Computed values

hexagonal YHBrI in P6_3mc, hexagonal, 2D sheet, 1-layer slab / HSE06+D3 / computed bandgap: 4.42 eV
Ag2In3Sn2 in C2/m, (100) surface, 8.3 Å film / HSE06 / computed bandgap: 0.00 eV
monoclinic zirconium niobium selenide (ZrNbSe4) in P2/m, monoclinic, 2D sheet, 2 ML / HISS+SOC / computed bandgap: 0.00 eV
alpha-caesium perrhenate in I4_1/amd, tetragonal, (001)-oriented surface, slab thickness = 14.7 Å / TPSS / computed bandgap: 4.30 eV
TaSn intermetallic, (001)-oriented film, slab thickness of about 11 Å / TM / computed bandgap: 0.00 eV
WMo4S10 in Cm / HSE06+D3(BJ) / computed bandgap: 1.44 eV [experiment: Mo0.8W0.2S2 (alloy): optical gap = 1.82 eV (A exciton emission peak, exfoliated monolayer, photoluminescence)]
monoclinic hafnium vanadium tin selenide (Hf2VSnSe8) in P2/m, monoclinic, 2D sheet, 1-layer slab / GAM (remark: not the ground state; doubtful: the cells may differ in a second way, such as a distortion that only some of them made, so their differences needn't come from the stated change) / computed bandgap: 0.00 eV
cubic Ta2VFe intermetallic in Fm-3m, cubic / HSE06 / computed bandgap: 0.00 eV
tetragonal Mg2NiAg intermetallic in P4/mmm, tetragonal, (110)-oriented surface, slab thickness = 6.5 Å / PBEsol+DMFT / computed bandgap: 0.00 eV
SrMgZn in P-6m2, (11-20) surface, 12.0 Å film / PBEsol / computed bandgap: 0.00 eV
cubic MgHfNiZn intermetallic in F-43m, cubic, (110)-oriented surface, slab thickness = 6.7 Å / HISS+SOC / computed bandgap: 0.00 eV
In2Ga3AsSb4 in R3m / HSE06 / computed bandgap: 0.21 eV